Calculated properties

Formula  Space group  System  Method  Remark  Result
C2H8MnN2O4Te2  P21/c  under 8 GPa pressure  B3PW91  -  total magnetic moment per atom 0.26 μB per atom
MgBePbSiAs4  C2  -  DFT-PBEsol  doubtful: the gap is so narrow that the bands may be crossed or inverted  theoretical energy band gap 0.11 eV
AgLaO  P4/nmm  -  DFT-PBEsol  -  volume 20.5 Å³/atom
Sn4InPd  P4/mmm  -  PET-OMAD-S (machine-learned potential)  -  formation energy -0.18 eV atom⁻¹
Al3CuIr4  Pmmm  under 1.5 GPa pressure  DFT-r2SCAN  -  volume 13.2 Å³/atom
W2FePt9  P4/mmm  -  DFT-PBEsol  -  formation energy -0.16 eV atom⁻¹
SnGe4Si7  P3m1  (0001) biaxial strain, ε = -1.5%  vdW-DF2  -  total energy per atom referenced to zero strain 4.844 meV per atom; half-trace of the in-plane stress tensor (compression negative) -2.214 GPa
Zn3Pt12Cr  P4/mmm  (001) biaxial strain, ε = -1%  LDA (VWN)  -  theoretical energy band gap 0.00 eV
Al5Ni3IrRu  P4mm  (001) biaxial strain, ε = +2%  DFT-r2SCAN  -  volume 12.6 Å³/atom
TaMo2W3Al2  C2  -  EAM (force field)  -  volume 16.9 Å³/atom
Zn4SeSTe2  I-4  -  DFT-HSE06  -  theoretical minimum vertical band gap 2.340 eV
HgNi6Mn  P-6m2  -  PET-OMat-S (machine-learned potential)  without LO-TO splitting  top zone-centre optical mode 260 cm^-1